Computed values

amorphous Ga2O3, O atom (bonded to 4 Ga; 3.59 Å from the defect) at interstitial H (charge -1; as H on metal; nearest metals Ga at 1.6 Å, Ga at 2.5 Å, Ga at 2.6 Å, Ga at 2.8 Å and Ga at 3.7 Å)
functional: HSE06 on r²SCAN geometries
remark: such values missed their lab check; a learned potential made the glass; usually not the lowest form at this charge; includes a lasting rearrangement of the glass
C_Q (e²qQ/h) of ¹⁷O: -2.85 MHz

C on O's site in a stack of monoclinic HfO2(001) between Ti3AlC(001) electrodes, 1.5 Å from the electrode's outer plane at interface 1, at a site bonded to 2 Hf + 1 Ti, 7.5×10¹³ per cm²
functional: r2SCAN
remark: one site in one model; the defect moves or rebonds away from this site; only its sign was checked against measurements
shift of the metal/oxide barrier for electrons (positive toward higher effective work function): 0.18 eV